Computed values

We ran DFT (PBE) on ordered In₀.₂₅Ga₀.₇₅Sb (space group #156) ((0001) in-plane biaxial strain of -3%) and found that its volume is 30.4 Å^3/atom.
We ran optB88-vdW on Si₅C (space group #119) and found that its volume is 16.7 Å^3/atom.
When Ga2AlAs3 (space group P3m1) (+3% biaxial strain in the (0001) plane) is calculated with PET-OMAD-S+D3(BJ) (machine-learned potential), the volume is 23.1 Å^3/atom.
When SnSi₅ (space group #44) is calculated with BLYP, the volume is 24.1 Å^3/atom.